Q: What does r2SCAN+D3(BJ) give for AlB2N2P (#8) (-0.5% (001) biaxial strain)?
A: The ΔE vs. the undeformed cell is 0.483 meV/atom and the average in-plane normal stress (+ tensile, − compressive) is -1.136 GPa.